First-principles data

Ba2TcO4 (space group I4/mmm), double counting: following, kelvin: 600
functional: PBEsol+DMFT at 600 K
share of the density of states projected onto magnetic ions at the poorer gap edge in dynamical mean-field theory (0 if there is no gap or a wide band sets it): 67 %